Simulation summary

crystal & system & theory & remark & result \\
\hline
initially bare ZrN(100), after replacing 4.8 N per nm² by 3 F each & 0.84 nm² cell & r2SCAN+rVV10 & a rebuilt layer, which a real surface needn't reach; from a provisional projection; its electronic state is in doubt & average Zr-N back-bond ICOHP before surface modification (bonds that stay intact, surface Zr that receives 1 added F) -3.30 eV; post-modification mean ICOHP of surviving back bonds to N at surface Zr bonded to 1 added F -3.47 eV \\
(0001) surface of AlN, three quarters of its topmost aluminum atoms capped by NH$_{2}$ and the remainder by NH$_{3}$, following adsorption of 2.0 HF per square nanometer & 1.00 nm² cell & r2SCAN+rVV10 & from a provisional projection; the polar slab has an unscreened field & average Al-N back-bond ICOHP before surface modification (bonds that stay intact, surface Al that receives 1 added F) -5.71 eV; post-modification mean ICOHP of surviving back bonds to N at surface Al bonded to 1 added F -5.75 eV \\
β-Si$_{3}$N$_{4}$(10$\bar{1}$0) with 4.5 NH$_{2}$ and 4.5 NH per nm², after replacing 1.5 NH$_{2}$ per nm² by Br & 1.32 nm² cell & r2SCAN+rVV10 & from a provisional projection & average Si-N back-bond ICOHP before surface modification (bonds that stay intact, surface Si that receives 1 added Br) -8.15 eV; post-modification mean ICOHP of surviving back bonds to N at surface Si bonded to 1 added Br -8.24 eV \\
GaN(10$\bar{1}$0):F,H (one F per top Ga, one H per top N) + 4.1 HF nm⁻² & 0.99 nm² cell & r2SCAN+rVV10 & a rebuilt layer, which a real surface needn't reach; from a provisional projection & average ICOHP of the intact Ga–N back bonds before surface modification (lifted surface Ga bonded to 3 added F) -5.67 eV; bond-averaged ICOHP after modification between a lifted surface Ga bound to 3 added F and the N neighbours to which it is still back-bonded -6.71 eV \\